Simulation summary

Calculations on CsBe₂TiF₈ (cesium beryllium titanium fluoride) [P1̄] with r2SCAN+U yield an other spins edge below the valence band top of 3.44 eV and an other spins edge above the conduction band bottom of 0.67 eV.
With r²SCAN, we obtain for AmCl₃ (americium chloride) [P6₃/m] an other spins edge below the valence band top of 0.91 eV and an other spins edge above the conduction band bottom of 2.60 eV.
With r2SCAN+rVV10, we obtain for Rb₃NaU₃Se₈ (rubidium sodium uranium selenide) [C2/m] an other spins edge below the valence band top of 1.18 eV and an other spins edge above the conduction band bottom of 1.08 eV.
With r2SCAN+rVV10, we obtain for RbNaNbCl6 [P-31c] an other spins edge below the valence band top of 2.59 eV and an other spins edge above the conduction band bottom of 0.44 eV.
With r2SCAN+U, we obtain for GdVF6 [Fm-3m] an other spins edge below the valence band top of 3.09 eV and an other spins edge above the conduction band bottom of 1.16 eV.
With r2SCAN+rVV10, we obtain for C₂₂H₂₄CuN₄O₄ [P1̄] an other spins edge below the valence band top of 0.48 eV and an other spins edge above the conduction band bottom of 1.41 eV.
Calculations on (NH₄)₂NbCl₆ [Fm3̄m] with r2SCAN+rVV10 yield an other spins edge below the valence band top of 2.41 eV and an other spins edge above the conduction band bottom of 0.47 eV.
With r2SCAN+U+rVV10, we obtain for V₃SI₇ [Cm] an other spins edge below the valence band top of 0.13 eV and an other spins edge above the conduction band bottom of 1.41 eV.
With r2SCAN+rVV10, we obtain for Ba₃EuI₈ (barium europium iodide) [I4/mmm] an other spins edge below the valence band top of 2.01 eV and an other spins edge above the conduction band bottom of 0.15 eV.
With r²SCAN, we obtain for CrPaS4 [C2/c] an other spins edge below the valence band top of 0.33 eV and an other spins edge above the conduction band bottom of 0.14 eV.
With r²SCAN, we obtain for CePaN₂Te [I4mm] an other spins edge below the valence band top of 1.31 eV and an other spins edge above the conduction band bottom of 0.10 eV.
With r2SCAN+U, we obtain for MgIn2CrF6 [I4/mmm] an other spins edge below the valence band top of 1.51 eV and an other spins edge above the conduction band bottom of 0.45 eV.
With r2SCAN+U, we obtain for CaMoF₆ (calcium molybdenum fluoride) [R3̄] an other spins edge below the valence band top of 3.08 eV and an other spins edge above the conduction band bottom of 1.13 eV.
With r²SCAN, we obtain for Eu₂MgH₆ (europium magnesium hydride) [P3̄m1] an other spins edge below the valence band top of 2.51 eV and an other spins edge above the conduction band bottom of 0.35 eV.
Calculations on MgFeCr₄O₈ (magnesium iron chromium oxide) [Cm] with r2SCAN+U yield an other spins edge below the valence band top of 0.96 eV and an other spins edge above the conduction band bottom of 0.24 eV.
Calculations on Cs₂EuF₆ (cesium europium fluoride) [P3̄m1] with r²SCAN yield an other spins edge below the valence band top of 0.61 eV and an other spins edge above the conduction band bottom of 3.67 eV.
Calculations on Mg₂CdPuO₆ (magnesium cadmium plutonium oxide) [R3] with r2SCAN+U yield an other spins edge below the valence band top of 0.58 eV and an other spins edge above the conduction band bottom of 0.72 eV.
Calculations on Rb₄LaCe₃S₈ (rubidium lanthanum cerium sulfide) [R3̄m] with r2SCAN+rVV10 yield an other spins edge below the valence band top of 2.04 eV and an other spins edge above the conduction band bottom of 0.11 eV.
Calculations on La₂ScCrSe₆ (lanthanum scandium chromium selenide) [P2₁/c] with r²SCAN yield an other spins edge below the valence band top of 0.03 eV and an other spins edge above the conduction band bottom of 0.77 eV.
Calculations on Tl₆PuBr₈ (thallium plutonium bromide) [P3̄1m] with r2SCAN+U yield an other spins edge below the valence band top of 3.11 eV and an other spins edge above the conduction band bottom of 0.11 eV.
With r2SCAN+U, we obtain for VSe2O6 [P4cc] an other spins edge below the valence band top of 0.07 eV and an other spins edge above the conduction band bottom of 0.35 eV.
With r2SCAN+U, we obtain for YBiCr₂O₈ (yttrium bismuth chromium oxide) [F222] an other spins edge below the valence band top of 1.89 eV and an other spins edge above the conduction band bottom of 0.81 eV.
With r2SCAN+U+rVV10, we obtain for Li2WBr6 [R-3] an other spins edge below the valence band top of 0.57 eV and an other spins edge above the conduction band bottom of 1.18 eV.
With r2SCAN+U, we obtain for BaAg2NiF6 [P21/c] an other spins edge below the valence band top of 0.03 eV and an other spins edge above the conduction band bottom of 0.02 eV.